Calculated properties

Within r²SCAN+rVV10//rev-vdW-DF2, the reaction Ru(CH2CHCHCH2)(PhEt)* → Ru(CH2CHCHCH)(PhEt)* + H* on Ru(10-15) (PhEt: ethylbenzene) (remark: this method puts whole depositions too far uphill) is found to have an energy of reaction with all species adsorbed separately of -1.89 eV.
Within r²SCAN+rVV10//rev-vdW-DF2, the surface reaction AlF2_ads → AlF_ads + F_ads on single-crystal Mo(110) (remark: this method puts whole depositions too far uphill) is found to have an energy of reaction with all species adsorbed separately of 0.11 eV.